Simulation summary

formula	symmetry	case	functional	remark	result
Gd3CuO6	P-1	(110) surface, 8.8 Å film	HSE06	doubtful: the cells may differ in a second way, such as a distortion that only some of them made, so their differences needn't come from the stated change	CBM depth below vacuum 4.7 eV
La5Cu4Zn	P4/mmm	(101) surface, 7.1 Å film	PET-OMat-S (machine-learned potential)	-	γ_surf 0.8 J/m2